Computed values

3C-SiC (F-43m) with Tl on 6.25% of the C sites (3.0×10²¹ cm⁻³), periodic array of neutral dopants, at the undoped r2SCAN lattice, no spin-orbit coupling | HSE06 on r2SCAN geometries (remark: not checked against measurements; the valence band edge is ill-defined) | computed first moment of the Tl p gap-state energy referenced to the VBM: 1.66 eV | computed Tl p in-gap band minimum above the valence-band edge: 1.63 eV | computed thallium p gap-level top above the VBM: 1.68 eV | degree of filling of the thallium p level in the forbidden gap: 100 % | share on Tl of the Tl p level in the gap: 31 %